1. clinopyroxene CaCoSi2O6: r2SCAN+rVV10 crystal density 3.81 g/cm^3, decomposition energy (negative if stable) 3 meV atom⁻¹, energy of cohesion 6.21 eV per atom
2. RbCu3V4O12 in Im-3: DFT (r2SCAN) largest atomic magnetic moment 0.54 μB, μ_0M_s 0.00 T, magnitude of the spin polarisation P at the Fermi energy 100 %